First-principles data

Q: What does LDA on r2SCAN+rVV10 geometries give for an interstitial O at the 180° domain wall on (010) in polar orthorhombic (Pca21) Hf0.5Zr0.5O2 (tetragonal pattern preserved, polar layers aligned, layered cation ordering alternating along c, charge state -2, defect at (0, 0, 0.5) in the nonpolar parent cell, one defect per 53 Å² of wall area) (remark: not checked against measurements; the defect partly reverses its neighbours; the defect changes its form as the wall passes; uncorrected for its images' field, which can attract the wall)?
A: The absolute domain-to-domain energy difference of the defect is 0.001 eV.

Q: What does LDA on r2SCAN+rVV10 geometries give for Al in place of Hf paired with a vacancy of O at the 180° domain wall on (010) in polar orthorhombic (Pca21) Hf0.5Zr0.5O2 (with the tetragonal pattern kept and the polar layers in register, cations ordered in planes that alternate along c, charge +1, defect at (0, 0, 0) and (0.25, -0.25, 0.25) of the non-polar parent's cell, 3-fold O site, one defect per 53 Å² of wall) (remark: not checked against measurements; the defect partly reverses its neighbours; uncorrected for its images' field, which can attract the wall)?
A: The absolute domain-to-domain energy difference of the defect is 0.684 eV.